{"compound": "Ag2Zn3Sr", "space_group": "P6/mmm", "method": "r2SCAN", "theoretical bandgap [eV]": 0.00}
{"compound": "Sn2CdPbSe4", "space_group": "P2/m", "system": "+1.6% (001) biaxial strain, out-of-plane dimension fixed", "method": "LDA", "theoretical bandgap [eV]": 0.00}